Computed values

## HfN6Zr5 (P-6m2, hexagonal)
r2SCAN results
lattice constant a: 3.178 Å
lattice constant c: 16.44 Å
density: 8.298 g/cm³
mean distance to the nearest neighbour: 2.286 Å

## Os2AlInO8 (P-1)
LDA results
magnetic moment: 0.0 μB/atom

## RbY2TlS4 (P-6m2)
HSE06 results
calculated smallest direct gap: 3.731 eV
hole mass (harmonic mean over directions): 0.969 m_e

## Hf3Se8Zr (P-3m1, trigonal), external pressure of 4 GPa
PBE0-1/3 results
calculated smallest direct gap: 2.622 eV